* (010) Ge2BiSbTe5 surface (Cm, No. 8), 6.2 Å film: PBE mean nearest-neighbor separation 2.801 Å, slab thickness d between the centres of the outermost atoms 3.631 Å, shortest nearest-neighbor distance 2.716 Å
* (11-20) Ru2Ni surface (P-3m1, No. 164), 5.3 Å film: PBEsol mean nearest-neighbor separation 2.458 Å, slab thickness d between the centres of the outermost atoms 3.648 Å, shortest nearest-neighbor distance 2.440 Å